compound, symmetry, functional, result, measured
AgMnCl3, R3c, hybrid DFT (HSE06), computed minimum direct energy gap 4.45 eV, -
NbRh3B, Pm-3m, DFT (r2SCAN), heat of formation -0.30 eV atom⁻¹, -
thallium(III) fluoride, R-3c, DFT (r2SCAN), D_calc 6.92 g cm⁻³; energy relative to competing phases 36 meV atom⁻¹; cohesive energy 3.15 eV atom⁻¹, "TlF3 (orthorhombic, Pnma): density = 8.65 g/cm³"
CoO2, I41/amd, DFT (r2SCAN), D_calc 5.30 g cm⁻³; energy relative to competing phases 170 meV atom⁻¹; cohesive energy 4.42 eV atom⁻¹; DOS at the Fermi level 0.31 per eV per atom, -